Calculated properties

LiGaSi2O6 (space group C222) by SCAN+rVV10 -> computed lowest direct band-gap energy E_dir 5.244 eV
Br2CaZn (space group R-3m), on the lattice of CaHgBr2 by HISS -> computed lowest direct band-gap energy E_dir 3.359 eV
2H-BaNiO3, -0.75% biaxial strain in the (10-10) plane by HSE06 hybrid DFT -> computed lowest direct band-gap energy E_dir 3.179 eV
cinnabar (HgS) (space group P3221) by HSE06+D3(BJ) -> computed lowest direct band-gap energy E_dir 2.182 eV; vs experiment: band gap = 2.0 eV (hexagonal, 300 K)